Q: What does DFT-r2SCAN give for the (0001) surface of CoFeV5N7 (space group P3m1)?
A: The surface energy is 2.16 J/m2.

Task: estimate the DFT-r2SCAN result for a monoclinic Na<sub>2</sub>MgNb<sub>4</sub>O<sub>8</sub>(001) slab (space group #10) (remark: may be polar).
Answer: surface energy 1.95 J/m2

Q: What does DFT-r2SCAN give for a monoclinic Mg<sub>5</sub>TeSe<sub>3</sub>S(10-2) slab (space group #4)?
A: The surface energy is 0.48 J/m2.

Q: What does r²SCAN+rVV10 give for a monoclinic CrMnSi<sub>2</sub>(102) slab (space group #4)?
A: The surface energy is 2.28 J/m2.

Q: What does DFT-r2SCAN give for a cubic antiperovskite Ba<sub>3</sub>BiN(110) slab (remark: may be polar)?
A: The surface energy is 0.89 J/m2.

Task: estimate the DFT-r2SCAN result for the (001) surface of Ti2Co2GeTe (space group P-4m2) (no spin) (remark: may be polar).
Answer: surface energy 2.00 J/m2

Task: estimate the r²SCAN+rVV10 result for the (001) surface plane of tetragonal (CO<sub>2</sub>)(SO<sub>2</sub>F<sub>2</sub>) (space group #101).
Answer: surface energy 0.12 J/m2

Task: estimate the r²SCAN+rVV10 result for the (001) surface plane of monoclinic lutetium tritelluride (LuTe<sub>3</sub>) (space group #4).
Answer: surface energy 0.15 J/m2

Q: What does DFT-r2SCAN give for an orthorhombic NiPd<sub>5</sub>(001) slab (space group #65)?
A: The surface energy is 1.78 J/m2.

Q: What does r²SCAN+rVV10 give for the (11-26) surface of SnTe (space group P63/mmc)?
A: The surface energy is 0.35 J/m2.

Q: What does DFT-r2SCAN give for a trigonal Al<sub>5</sub>GeSe<sub>4</sub>(0001) slab (space group #164)?
A: The surface energy is 0.03 J/m2.

Q: What does DFT-r2SCAN give for a triclinic La<sub>5</sub>Sc<sub>3</sub>Ti<sub>3</sub>O<sub>18</sub>(010) slab (space group #2)?
A: The surface energy is 1.15 J/m2.